We ran LAK ΔSCF on r2SCAN geometries on an O atom (of a hydroxyl; neighbours In at 2.16 Å (which has 6 O), In at 2.45 Å (6 O); H at 0.970 Å; 0.97 Å from the defect) at interstitial H (charge +1; as a hydroxyl; nearest metals In at 2.5 Å, In at 2.7 Å, Ga at 3.0 Å, In at 3.2 Å and In at 3.3 Å) in amorphous In-Ga-Zn oxide (In:Ga:Zn = 1:4:1) (remark: a learned potential made the glass; without the cell's charged background, about 0.2 eV higher per unit of positive charge) and found that its core-level O 1s binding-energy shift (relative to its element's mean in the defect-free film) is 0.73 eV.